Calculated properties

formula	space group	theory	result
BaSr$_{2}$As$_{2}$	P$\bar{3}$m1, #164	AFQMC	cohesive energy 3.466 eV/atom
Ti$_{2}$N	Cmcm, #63	HISS	computed band gap 0.0 eV